First-principles data

Task: estimate the r²SCAN ΔSCF on r²SCAN+rVV10 geometries result for a surface Hf atom (bonded to 6 O; 1.5 Å below the adsorbate-free surface's top heavy atom) beside reacted Zr(NMe2)4 (turned into C8H26N4Zr (with H2 from the slab, on O)) on OH-terminated m-HfO2(001) (7.6 bridging OH nm⁻²) (surface coverage 0.95 nm⁻²) (remark: its lab check passed, but had no case like this; its calibration, in a metal, may not carry over; other products may be lower; less sure for a transition metal in a compound).
Answer: core-level Hf 4f7/2 binding energy (from the vacuum level of the adsorbate-free surface, calibrated to one measured line) 21.06 eV

Q: What does HSE06 + one-dimensional multiphonon theory give for substitutional Al on the Si site neighboring a F interstitial (Al_Si–F_i) in quartz (O2Si) [P3221] (total magnetic moment 1 μB for q = +1 and 0 μB for q = 0) (remark: the same atoms are lower as another defect; from an extrapolated curve; such values missed their lab check badly, and real capture can be far faster)?
A: The direct multiphonon capture cross-section at 300 K (hole capture at charge 0) is 6.4e-17 cm², the direct multiphonon capture cross-section at 150 K (hole capture at charge 0) is 9.8e-18 cm², the direct multiphonon capture cross-section at 450 K (hole capture at charge 0) is 1.7e-16 cm², the direct multiphonon capture coefficient at 300 K (hole capture at charge 0) is 3.7e-10 cm³/s and the activation energy of the capture cross-section near 300 K (hole capture at charge 0) is 0.07 eV.